Calculated properties

At the r²SCAN+rVV10 level, a gain peak (mostly the O-H stretch of hydrogen-bonded OH bonded to Ga) in the infrared difference spectrum (after less before, reacting groups only, field normal to the surface, 20 cm-1 line width) of the step O-SnMe3* + H2O → O-SnMe2(OH)* + CH4 (earlier: SnMe4 binds at O-H and loses Me as CH4) on OH-terminated amorphous InGaZnO₄ (6.9 OH nm⁻²) (A_cell = 1.2 nm²) (remark: not checked against measurements; one small patch, and a learned potential made the glass; the product may have lower forms) shows an increase in I_IR per cell, reported as one line of the same peak amplitude of 45 km/mol.
According to r²SCAN+rVV10, a gain peak (mostly the C-H stretch of CH3 bonded to N) in the infrared difference spectrum (after less before, reacting groups only, field normal to the surface, 20 cm-1 line width) of the step Zr-O-H* + Hf(NMe2)4 → Zr-O-Hf(NMe2)3* + HNMe2 (earlier: ZrCl4 binds at O-H and loses Cl as HCl, then H2O replaces the grafted group's Cl with OH, releasing HCl (three times)) on α-cristobalite SiO₂(101) with a single-silanol density of 4.9 nm⁻² (A_cell = 1.6 nm²) (remark: not checked against measurements; the product may have lower forms) has an increase in I_IR per cell, reported as one line of the same peak amplitude of 22 km/mol.
At the r²SCAN+rVV10 level, a gain peak (mostly the C-O stretch of CO bonded to W; the lower in wavenumber of 2 such) in the infrared difference spectrum (after less before, reacting groups only, field normal to the surface, 20 cm-1 line width) of the step W(CO)5* → W(CO)4* + CO* (earlier: W(CO)6 dissociates at its bond to CO) on bare Ru(0001) (1.0 nm² cell) (remark: not checked against measurements; the product may have lower forms) shows an increase in I_IR per cell, reported as one line of the same peak amplitude of 54 km/mol.
According to r²SCAN+rVV10, a gain peak (mostly the Si-H stretch of SiH bonded to three Si; the higher in wavenumber of 2 such) in the infrared difference spectrum (after less before, reacting groups only, field normal to the surface, 20 cm-1 line width) of the step H2O(g) → OH* + H* (at two bonded surface atoms (bare Si and bare Si)) on Si(110) surface with all other sites capped by H (A_cell = 1.3 nm²) (remark: not checked against measurements; the product may have lower forms) has an increase in I_IR per cell, reported as one line of the same peak amplitude of 1.9 km/mol.
According to r²SCAN+rVV10, a gain peak (mostly the antisymmetric deformation of CH3 bonded to C) in the infrared difference spectrum (after less before, reacting groups only, field normal to the surface, 20 cm-1 line width) of the step N-H* + Si(nPr)(OMe)3 → N-Si(nPr)(OMe)2* + MeOH on β-phase Si₃N₄ (0001) surface with areal densities of 6.0 NH₂/nm² and 6.0 NH/nm² (A_cell = 1.5 nm²) (remark: not checked against measurements; the product may have lower forms) has an increase in I_IR per cell, reported as one line of the same peak amplitude of 9.3 km/mol.